the gas-phase dissociative ionization e⁻ + Hhfac → CF3C(OH)CHCO⁺ + CF3 + 2 e⁻, parent molecule: hexafluoroacetylacetone (enol) / r2SCAN-D4//ωB97X-D3(BJ) / thermochemical onset at 0 K 10.45 eV
elementary step Rh(CH$_{3}$)(CO)$_{2}$* → Rh(CO)$_{2}$* + CH$_{3}$* on RhAl(110) with mixed Al/Rh termination / harmonic transition-state theory on rev-vdW-DF2 (remark: this method missed its lab check on barriers) / log10 of the rate constant of the forward reaction in s⁻¹ at 200 °C 7.8 / log10 of the rate constant of the forward reaction in s⁻¹ at 300 °C 8.5 / log10 of the rate constant of the forward reaction in s⁻¹ at 400 °C 9.1 / log10 k$_{b}$ (s⁻¹ per site, unit coverages) at 300 °C 5.3
(11$\bar{2}$0)-oriented α-AlF$_{3}$, reaction Al* + 3 F* + CH4(g) → Al vacancy + AlF2(CH3)(g) + HF(g) at a top Al atom (originally bonded to 5 F), 1.39 nm² surface cell / rev-vdW-DF2//r2SCAN+rVV10 (remark: r2SCAN+rVV10 missed its lab check on which materials etch) / overall reaction energy per removed atom 5.19 eV
a-InGaZnO$_{4}$ (low density, 5.24 g/cc), In atom (bonded to 5 O; 3.99 Å from the defect) at an O vacancy (charge +2; the missing O was bonded to 2 In and 2 Zn; nearest metals Zn at 2.3 Å, In at 2.5 Å, Zn at 3.1 Å, Ga at 3.3 Å and In at 3.3 Å) / HSE06 on r2SCAN geometries (remark: such values missed their lab check, which had only other elements; a learned potential made the glass) / ¹¹⁵In NQCC (C_Q) 209 MHz
diamond cubic silicon (Fd$\bar{3}$m, no. 227), vacancy–B defect pair (VSi–BSi), charge 0, spin 1/2, about Cs symmetry, nucleus: Si with 4 Si at 2.35 to 2.36 Å, 3.81 Å from the atom with the most spin, mean of 2 alike / HSE06 (remark: the isotropic part lacks core polarization) / smallest-magnitude principal value of the ²⁹Si hyperfine tensor -23.6 MHz / intermediate-magnitude principal value of the ²⁹Si hyperfine tensor -24.6 MHz / silicon-29 hyperfine interaction along the principal axis of strongest coupling -37.8 MHz
hexagonal ruthenium (Ru) (P6$_{3}$/mmc, no. 194), [2$\bar{1}$$\bar{1}$0] tensile test under a steady hydrostatic tensile preload of 2 GPa, otherwise free to deform, stress and strain zeroed after preloading / r2SCAN / lowest phonon frequency at 10% tensile strain (small-supercell wavevectors, translational modes excluded, negative if imaginary) 1.35 THz
beta-Ga2O3 (C2/m), Zr on Ga's site, octahedral Ga site, charge +1, no free-carrier scattering, 1e20 defects/cm³, 300 K, relaxation-time approximation / PBEsol (partly with r2SCAN force constants) + T-matrix and Boltzmann transport (remark: the same calculation in r2SCAN missed its lab check on dopants that give free carriers; the defect's scattering is probably a little low) / frequency below which phonons contribute 50% of κ$_{L}$ 2.0 THz / MFP below which phonons contribute 50% of the lattice thermal conductivity 66 nm
H loss from SiH$_{2}$N(C(CH$_{3}$)(NCH(CH$_{3}$)$_{2}$))(CH(CH$_{3}$)$_{2}$)* to give SiHN(C(CH$_{3}$)(NCH(CH$_{3}$)$_{2}$))(CH(CH$_{3}$)$_{2}$)* + H* on NiSi(111) (Ni/Si-terminated) / harmonic transition-state theory on RPBE//rev-vdW-DF2 (remark: the surface itself rearranges) / log10 of the rate constant of the forward reaction in s⁻¹ at 200 °C 9.9 / log10 of the rate constant of the forward reaction in s⁻¹ at 300 °C 10.3 / log10 of the rate constant of the forward reaction in s⁻¹ at 400 °C 10.6 / log10 k$_{b}$ (s⁻¹ per site, unit coverages) at 300 °C 5.5
bare TiN(100) versus amorphous SiO$_{2}$ with 4.1 OH per nm², initial uptake of TiCl4 after the inhibitor acetic acid (100 Pa; a full layer wherever it stays), 10 Pa precursor partial pressure / transition-state theory on optB88-vdW//r2SCAN+rVV10 (no better than guessing on published processes) (remark: r2SCAN+rVV10 missed its lab check on sticking probabilities; first steps on ideal surfaces, not a film's selectivity; one patch of a glass that a learned potential made; the limits are for a further step that takes 1 s or no time; the slab has a lower form; this approach missed its lab check on selectivity; uptake on TiN(100) is rough) / lower bound on log10 of the TiN(100):SiO$_{2}$ uptake-rate ratio at 150 °C -3.9 / upper bound on log10(r_TiN(100)/r_SiO$_{2}$) at 150 °C 7.2
MFM capacitor at 0 V (ferroelectric: Pca21 HfO$_{2}$ (111), both electrodes: Si-terminated NiSi$_{2}$ (111)), 6 cation planes thick, fluorite-type NiSi2 strained to fit the film, abrupt single-domain model, polarization counted from cubic fluorite, at the interface that the polarization points toward / r2SCAN+rVV10 (remark: not checked against measurements; the electrode is strained by up to 6.5%) / Hf(film)–Ni(electrode) contacts per unit interface area 6.7 per nm² / min. contact length (film Hf to electrode Ni) 3.06 Å / interatomic distance averaged over Hf(film)···Ni(electrode) contacts 3.27 Å
PtF$_{2}$(ad) + H(ad) → PtF(ad) + HF(ad) on PtSi(011) (Si termination, b < a < c) / harmonic transition-state theory on rev-vdW-DF2 (remark: this method missed its lab check on barriers; a lower minimum lies just before the saddle; only an estimate, as no saddle converged; further bonds break past the saddle) / log10 of the forward rate constant in site⁻¹ s⁻¹ at 200 °C and unit coverages 3.8 / log10 of the forward rate constant in site⁻¹ s⁻¹ at 300 °C and unit coverages 5.4 / log10 of the forward rate constant in site⁻¹ s⁻¹ at 400 °C and unit coverages 6.5
two-atom system of uncharged Ga and Te in free space, head-on impact, CM-frame energies, lowest electronic state obtained / scalar-relativistic Hartree-Fock (remark: not checked against measurements) / minimum interatomic separation R$_{min}$ in a collision at 1000 eV 0.650 Å / minimum interatomic separation R$_{min}$ in a collision at 3000 eV 0.4628 Å
cubic Cu$_{2}$Mg (Fd$\bar{3}$m, no. 227) / RPBE + Boltzmann transport (remark: the same calculation in r2SCAN missed its lab check) / electron-phonon resistivity ρ$_{e}$-ph at T = 295 K 4.56 micro-ohm cm / electron-phonon resistivity ρ$_{e}$-ph at T = 373 K 5.95 micro-ohm cm / electron-phonon resistivity ρ$_{e}$-ph at T = 673 K 11.4 micro-ohm cm
cubic SrTiO3 (Pm-3m), Ru on Ti's site / DD-RSH-CAM (remark: less sure for a partly filled d or f shell) / (0/+) CTL above the VBM 2.35 eV / (0/+) CTL below the CBM 1.92 eV / (−/0) CTL above the VBM 2.78 eV / (−/0) CTL below the CBM 1.49 eV / (2−/−) CTL above the VBM 3.20 eV / (2−/−) CTL below the CBM 1.07 eV
ferroelectric t-PbZr$_{0.5}$Ti$_{0.5}$O$_{3}$(001) (P4mm) between (001)-oriented silver plates with no voltage across them, 17 cation planes thick, ending in (Zr,Ti)O2, ordered alloy, fcc Ag strained to fit the film, abrupt single-domain model / PBEsol with a finer k-mesh on r2SCAN+rVV10 geometries (remark: the same calculation in r2SCAN+rVV10 missed its lab check; sensitive to the k-mesh; a band edge is near the Fermi level in r2SCAN+rVV10, so carriers may spill into the film; includes any change in the interface's bonding) / change in electron Schottky barrier height on polarization reversal (P away from minus toward the electrode) 1.44 eV
wurtzite BeO (P63mc), Sb on Be's site / G0W0 from r2SCAN + r2SCAN relaxation energies (remark: the host's gap may be too narrow; not converged with the cell's size; not checked against measurements) / (0/+) CTL above the VBM 6.84 eV / (−/0) CTL above the VBM 7.37 eV / (2−/−) CTL above the VBM 8.46 eV
α-quartz silica (P3$_{2}$21, no. 154), vacancy–vacancy defect pair (VSi–VO), net spin moment: 0 μB for charge +2, 1 μB for charge +1, metastable defect configuration for charge +2 / HSE06 (remark: a lower electronic state was found; it has rearranged away from the named sites; one charge is never the lowest (negative U); an unsure charge correction; the carrier changes its orbital on the way; one vibration describes it poorly; from an extrapolated curve; such barriers missed their lab check, and real ones can be far lower) / classical h⁺ capture barrier (CCD curve crossing, q$_{initial}$ = +1) 1.71 eV / Marcus barrier for hole capture in charge state +1 0.54 eV
pristine Cu(111), C atom (in CO; bonded to O, and to 3 Cu of the surface) of reacted COS (split into CO (on Cu) and S (on Cu)), coverage 1.14 × 10¹⁴ cm⁻² / r2SCAN ΔSCF on r2SCAN+rVV10 geometries (remark: not checked against measurements; other products may be lower) / ΔBE(C 1s) vs. C bonded to O and S in COS(g), bare-surface work function added -4.88 eV / initial-state part of the C 1s shift (relative to C bonded to O and S in gaseous COS, after adding the adsorbate-free surface's work function) -0.49 eV / final-state (screening) part of the C 1s shift (relative to C bonded to O and S in gaseous COS, after adding the adsorbate-free surface's work function) -4.39 eV
4H-silicon carbide, N–F defect pair (NC–FC), 4H polytype, charge -1, spin 1/2, on the hexagonal site of C and the quasi-cubic site of C, about C1 symmetry / DD-PBE0 on HSE06 geometries / sum of C atomic spin populations 0.27 electrons / sum of F atomic spin populations 0.03 electrons / sum of N atomic spin populations 0.00 electrons / sum of Si atomic spin populations 0.70 electrons
SiCl$_{2}$F* -> SiCl$_{2}$* + F* on δ-Ni$_{2}$Si(100) with Ni termination, in the b < a < c setting / harmonic transition-state theory on rev-vdW-DF2 (remark: this method missed its lab check on barriers) / log10 of the rate constant of the forward reaction in s⁻¹ at 200 °C 1.4 / log10 of the rate constant of the forward reaction in s⁻¹ at 300 °C 3.4 / log10 of the rate constant of the forward reaction in s⁻¹ at 400 °C 4.8 / log10 k$_{b}$ (s⁻¹ per site, unit coverages) at 300 °C 8.1
thermal ALD of RuAl on Al-terminated RuAl(100) from Ru(Me-amd)2(CO)2, then Al(N(CH3)2)3, then H2, doses: 10 Pa for 2 s then 100 Pa for 10 s then 100 Pa for 10 s, with 5 s purges, Me-amd: N,N'-dimethylacetamidinate / a mean-field microkinetic model on RPBE//rev-vdW-DF2 (worse than guessing on published processes) (remark: this model missed its lab check; depends on steps whose barriers are unknown; growth from the precursor alone may be false; the precursor already loosens a ligand as it lands; the model has no sink for the precursor's carbon, so any that stays limits growth; no growth of RuAl; that may be false, as this functional puts deposition too far uphill; the co-reactant alone keeps depositing its own metal; not yet steady) / net growth per cycle (GPC) of Al at 200 °C 0.22 atoms/nm² / net growth per cycle (GPC) of Ru at 200 °C 0.00 atoms/nm²
ZrO$_{2}$, tetragonal, S.G. P42/nmc, 6.25% of cation sites occupied by Ge, in-plane lattice fixed to the polar phase's (111) plane at -2% biaxial strain, most stable orientation of this phase, one Zr$_{30}$Ge$_{2}$O$_{64}$ special quasirandom structure / r2SCAN+rVV10 / volume per cation 33.45 Å³ / σ$_{∥}$ (mean in-plane stress, tensile positive) -2.0 GPa
Ge(110) surface with each topmost Ge atom bonded to one H atom, etch step (*Ge)(*GeH)2GeH + HCl(g) → (*Ge)(*GeH)2GeCl + H2(g) (HCl replacing H), 1.36 nm² surface cell / rev-vdW-DF2//r2SCAN+rVV10 (remark: r2SCAN+rVV10 missed its lab check on barriers) / activation energy E$_{a}$ with respect to the adsorbed reactant state 1.18 eV / saddle-point energy relative to the separated-reactant asymptote 1.02 eV
amorphous InGaO_x (In/Ga = 1/2), O atom (bonded to 1 In and 2 Ga; 3.11 Å from the defect) at interstitial H (charge +1; as a hydroxyl; nearest metals Ga at 2.4 Å, Ga at 2.4 Å, Ga at 2.7 Å, Ga at 2.8 Å and Ga at 3.0 Å) / LAK on r2SCAN geometries (remark: such values missed their lab check; a learned potential made the glass; includes a lasting rearrangement of the glass) / nuclear quadrupole coupling constant C_Q of ¹⁷O 6.07 MHz
tetragonal PTO, Ni replacing Pb (NiPb), Δμ$_{i}$ = 0 for all elements, relative to the elemental phases / rev-vdW-DF2 with HSE06 band edges (remark: not checked against measurements) / ΔH$_{f}$ (E$_{F}$ = E$_{VBM}$ + E$_{g}$/2) 1.40 eV / favoured charge state with the Fermi energy at the middle of the band gap 0.00 e
orthorhombic Pt$_{2}$Mo (Immm, no. 71), structure optimized with r2SCAN, axes chosen so that c > b > a / PBEsol (remark: the lattice has imaginary phonons at 295 K in one or more functionals) / ρλ along the a axis at constant λ 5.03 ×10⁻¹⁶ Ω m² / product of bulk resistivity and electron mean free path for current along b, with constant mean free path 10.8 ×10⁻¹⁶ Ω m² / c-axis ρ₀λ figure of merit in the constant-mean-free-path approximation 14.9 ×10⁻¹⁶ Ω m² / resistivity times electron mean free path (same λ for all states, from the directional mean of the conductivity) 8.36 ×10⁻¹⁶ Ω m²
F⁻-mediated splitting of SiF$_{3}$-OSi(OH)$_{3}$ (SiO$_{2}$ model cluster) at its Si–O bond under aqueous conditions, explicit solvation by 3 further H2O, 1 mol dm⁻³ etchant, by an associative mechanism / r2SCAN-D4/SMD//B3LYP-D4 (remark: this method missed its lab check; the change with temperature is unreliable) / log10 of the Eyring rate constant per bond (s⁻¹) at 80 °C and 1 M etchant 7.9
monolayer WSe$_{2}$ with an adsorbed Mg_5 cluster, lowest-energy structure lying parallel to the surface / r2SCAN+rVV10 / shortest Mg-Mg internuclear distance in the cluster 3.02 Å / nearest-neighbour distance to surface Se 2.94 Å / q$_{B}$(cluster) 2.34 e / net spin magnetization of the cluster by Hirshfeld partitioning 0.0 μ_B / cluster/support interaction energy with the isolated cluster kept at its adsorbed geometry (positive for attraction) 2.25 eV
a-InGaZnO (In:Ga:Zn = 5:1:6), Ga atom (neighbours O at 1.81, 1.87, 1.93 and 1.98 Å; H at 1.83 Å; nearest metal In at 3.01 Å; 1.83 Å from the defect) at an O vacancy holding one H (charge +1; as H on metal; the missing O was bonded to 1 In, 1 Ga and 2 Zn; nearest metals Ga at 1.8 Å, Zn at 2.0 Å, In at 2.1 Å, Zn at 2.7 Å and Zn at 3.0 Å) / r2SCAN (remark: such values missed their lab check; a learned potential made the glass) / ⁷¹Ga quadrupolar coupling constant C_Q 15.5 MHz / EFG asymmetry parameter η 0.76
wz-AlN with a cation-site La concentration of 16.7%, (0001) layer biaxially strained by -1%, one quasi-random Al$_{40}$La$_{8}$N$_{48}$ structure, one polar domain / r2SCAN+rVV10 (remark: this method missed its lab check) / effective piezoelectric coefficient d$_{33}$,f of a clamped film along the film normal 3.15 pm/V
a-Al$_{2}$O$_{3}$ (7.2 OH/nm²), H2 adsorbed on a full inhibitor layer of HCOOH (bound by HCOOH + OH* → CHO2* + H2O; 4.5 per nm²), 1.11 nm² slab cell, gas phase at 10 Pa / transition-state theory on r2SCAN+rVV10 (remark: this method missed its lab check on layers' densities and losses; one patch of a glass that a learned potential made; the slab has a lower form) / log10 of the fractional coverage of physisorbed or chemisorbed intact molecules in equilibrium with the gas at 250 °C, not counting reactions -7.9
surface of amorphous HfO$_{2}$, initially clean, with HF adsorbed at an areal density of 5.0 nm⁻², 1.20 nm² surface cell / r2SCAN+rVV10 (remark: a rebuilt layer, which a real surface needn't reach; from a provisional projection; one patch of a glass that a learned potential made) / ⟨ICOHP⟩ of intact O–Hf back bonds before modification (lifted surface O bearing 2 added H) -6.42 eV / mean ICOHP after surface treatment for the intact oxygen–hafnium back bonds of a lifted surface O attached to 2 added H -3.68 eV